| formula | space group | theory | net magnetic moment μ [μB per atom] |
|---|---|---|---|
| BaHg2(AsO4)2 | No. 12 | r2SCAN | 0.00 |
| Ni3Ga2Sb4 | P-3m1 | r2SCAN+rVV10 | 0.00 |
| oP10-CrB4 | - | r2SCAN | 0.00 |
| Sc2RuZn | P4/mmm | r2SCAN+rVV10 | 0.00 |